Simulation summary

formula & space group & system & method & remark & result \\
\hline
MgGeP2 & R-3m & - & SevenNet-0 (machine-learned potential) & - & V/N 17.5 Å³ per atom \\
Ge5Si & I-4m2 & - & PET-OMAD-S (machine-learned potential) & without LO-TO splitting & ω$_{max}$(Γ) 382 1/cm \\
hexagonal Zr$_2$MoC & P6$_3$/mmc & - & PET-OMat-S (machine-learned potential) & - & V/N 16.4 Å³ per atom \\
ε-TiH2 & I4/mmm & at 6 GPa & LDA & - & density of states within about 0.2 eV of the Fermi energy 0.310 states/eV per atom \\
tetragonal ScInN$_2$ & P-4m2 & - & GW (G0W0@PBE) & - & calculated minimum vertical band gap 2.752 eV \\
B19 MoPt & - & +0.75% biaxial strain in the (010) plane & LDA & - & density of states within about 0.2 eV of the Fermi energy 0.695 states/eV per atom; Fermi-surface average of v$_F$ 3.966 10⁵ m/s; strain energy E$_s$ 2.869 meV atom⁻¹; average in-plane stress (σ$_{xx}$ + σ$_{yy}$)/2 (tensile > 0) 4.976 GPa \\
tetragonal LaAgPb$_2$ & P4/nmm & - & optB88-vdW & - & V/N 29.0 Å³ per atom \\
trigonal MgCdSe$_2$ & P3m1 & on the lattice of MgZnSe2 & HSE06 & - & calculated E$_g$ 2.74 eV \\